First-principles data

| Compound | Symmetry | System | Theory | Remark | Result | observed |
|---|---|---|---|---|---|---|
| HfSr6O8 | Fm-3m | - | r²SCAN | - | electron effective mass 0.50 electron masses | - |
| TiPd7 | I4/mmm | - | GGA-PBEsol | - | formation energy -0.39 eV per atom | - |
| Ga2Pt2ScSr | P-3m1 | - | r2SCAN+rVV10 | - | computed band gap 0.00 eV | - |
| In2Cu3 | P-3m1 | - | r²SCAN | - | formation energy -0.01 eV per atom | - |
| KTl2InF4 | Pm | - | PBEsol+D3 | doubtful: the cell and its end members may not have kept one structure | energy of mixing from KTl3F4 and KIn3F4 in the Pm structure 1.526 meV/atom | - |
| HfLa2BaO6 | R3 | - | MACE-MPA-0 (machine-learned potential) | - | bulk modulus 103 GPa | - |
| Pb2Cl5F | I4mm | - | MS2 | doubtful: it includes the strain energy of another functional's geometry | energy of mixing from PbF3 and PbCl3 in the Fm-3m structure -9.435 meV/atom | - |
| Sc2ZrMg | Pmmm | - | GGA-PBEsol | - | bulk modulus 58 GPa | - |
| RbTe | Pbam | - | r²SCAN | - | bulk modulus 14 GPa | - |
| Mo5Sn | Cmmm | - | PBEsol+DMFT | - | largest lasting moment of a d shell in the paramagnet 0.155 μB; largest instantaneous moment of a d shell 1.778 μB; mass enhancement of the quasiparticles 1.140 | - |
| Cs2LiAlCl6 | Fm-3m | +0.75% biaxial strain in the (111) plane | rSCAN | - | computed smallest direct gap 4.608 eV | - |
| MoNbW8 | P-1 | - | HSE | - | computed band gap 0.00 eV | - |
| NbW2 | Cmmm | - | PET-OMat-S (machine-learned potential) | without LO-TO splitting | highest zone-center phonon 252 cm⁻¹ | - |
| InGeSbS | P3m1 | fixed InGeAsS cell | rev-vdW-DF2 | without LO-TO splitting | highest zone-center phonon 278 cm⁻¹ | - |
| PtPd2MnO6 | Cmmm | - | PBEsol+SOC | - | density of states within about 0.2 eV of the Fermi level 0.405 states/eV per atom; largest spin moment on one atom 4.065 μB; largest orbital moment on one atom, in size 0.015 μB | - |
| NiAs-type SnIr | - | (11-20)-plane biaxial strain: +0.5% | r2SCAN+SOC | - | density of states within about 0.2 eV of the Fermi level 0.409 states/eV per atom; mean Fermi velocity 7.303 10⁵ m/s | - |
| SrCaICl3 | R3m | - | r²SCAN | without LO-TO splitting | highest zone-center phonon 203 cm⁻¹ | - |
| Sr3Ca3Co2CuAl3 | Cm | - | r²SCAN | - | mean distance from Cu to its 3 nearest neighbours 2.511 Å; mean distance from Co to its 3 nearest neighbours 2.386 Å | - |
| SnAuHf | F-43m | - | r²SCAN | - | computed band gap 0.00 eV | - |
| Pt2RbCsFr2H4 | Amm2 | - | r²SCAN | - | volume 26.5 Å³ per atom | - |
| CGeSi4 | P3m1 | - | GGA-PBEsol | - | elastic Debye temperature 520.8 K | - |
| Mg6SiO8 | Fm-3m | - | GGA-PBEsol | - | formation energy -2.80 eV per atom | - |
| epsilon1-copper germanide | - | [001] axis strained uniaxially by -1.5% | GGA-PBEsol | - | lowest optical phonon at the zone centre (negative if imaginary) 109.9 cm⁻¹ | - |
| CaAuInGa | C2/m | at 3 GPa | GGA-PBEsol | - | density of states within about 0.2 eV of the Fermi level 0.308 states/eV per atom | - |
| IrCoGe2 | Pmn21 | [010] axis strained uniaxially by -2% | PET-MAD-S 1.6 (machine-learned potential) | without LO-TO splitting | highest zone-center phonon 292 cm⁻¹ | - |
| SbGa2Al3As6 | P3m1 | - | HISS | doubtful: the gap is so narrow that the bands may be inverted | electron effective mass 0.64 electron masses | - |
| Pd4CoFeTa2 | Cmmm | - | EAM (force field) | doubtful: it relaxed to a cell whose proportions differ from the given one's by over 8% | lowest optical phonon at the zone centre (negative if imaginary) 57.60 cm⁻¹ | - |
| AlSb | F-43m | - | rSCAN | - | computed band gap 1.47 eV | band gap = 1.6 eV (sphalerite, 298 K) |
| SnGeSi4 | I-4m2 | - | GLLB-SC | - | hole mass (harmonic mean over directions) 0.173 m_e | - |
| MoNb2TiN4 | Pmm2 | - | GGA-PBEsol | - | lowest optical phonon at the zone centre (negative if imaginary) 187.9 cm⁻¹; electron-phonon coupling constant λ 0.196; electrons' mean free path at 300 K 11.15 nm | - |
| WMoTa2C3 | R3m | - | r²SCAN | - | density 13.66 g/cm³; mean distance to the nearest neighbour 2.155 Å; lattice constant a 3.078 Å; lattice constant c 30.13 Å; mean distance from the Mo site to its 6 nearest neighbours 2.188 Å | - |
| SnNi4Y | Cmmm | - | GGA-PBEsol | - | formation energy -0.42 eV per atom | - |